Calculated properties

crystal & case & method & remark & result \\
\hline
thermal ALD of Cu on Cu(111) from [Cu(iPr-amd)]2, then O3, then H2 & doses: 10 Pa for 2 s then 100 Pa for 10 s then 100 Pa for 10 s, with 5 s purges, iPr-amd: N,N'-diisopropylacetamidinate & a mean-field microkinetic model on optB88-vdW//rev-vdW-DF2 (worse than guessing on published processes) & this model missed its lab check; the precursor already loosens a ligand as it lands; the model has no sink for the precursor's carbon, so any that stays limits growth; saturation is unsure, as dense layers rebuild the surface; unlimited, CVD-like growth from an endless supply of gas, with solid C favoured & net Cu growth per cycle (200 °C) 340 atoms/nm²; net Cu growth per cycle (400 °C) 55000 atoms/nm² \\
thermal ALD of CuAl2 on Al-terminated θ-CuAl2(001) from [Cu(Me-amd)]2, then Al(CH3)3 & doses: 10 Pa for 2 s then 100 Pa for 10 s, with 5 s purges, Me-amd: N,N'-dimethylacetamidinate & a mean-field microkinetic model on optB88-vdW//rev-vdW-DF2 (worse than guessing on published processes) & this model missed its lab check; growth from the precursor alone may be false; the precursor already loosens a ligand as it lands; the model has no sink for the precursor's carbon, so any that stays limits growth; saturation is unsure, as dense layers rebuild the surface; no growth of CuAl2, with solid C favoured; that may be false, as this functional puts deposition too far uphill & net Cu growth per cycle (200 °C) 0.0050 atoms/nm² \\